Al2Si2SO5 (space group Cm)
functional: SevenNet-0 (machine-learned potential)
bulk modulus: 98 GPa

RuPt2 (space group P-3m1)
functional: r2SCAN meta-GGA
bulk modulus: 290 GPa

Sr2Cu2GeSi (space group P4mm)
functional: DFT (PBEsol)
bulk modulus: 49 GPa

ordered HgS0.6Te0.4 (space group I-4m2)
functional: DFT (PBEsol)
bulk modulus: 52 GPa